First-principles data

YScO$_3$ in P6$_3$/mmc, hexagonal, -1.2% equibiaxial strain in (10-10) by revPBE → theoretical band gap 3.35 eV; vs observed: YScO3 (phase not stated): band gap = 5.8 eV (film, co-sputtered on Ge)
Ir$_2$Pd in I4/mmm, tetragonal by PET-MAD-S 1.6 (machine-learned potential) → lowest optical phonon at the zone centre (negative if imaginary) 121.7 cm⁻¹